r2SCAN run on LaYIrO5 (space group Pmmn) finished: volume per atom = 14.6 Å3/atom
r2SCAN+rVV10 run on IrPtBr7 (space group C2221) finished: volume per atom = 26.2 Å3/atom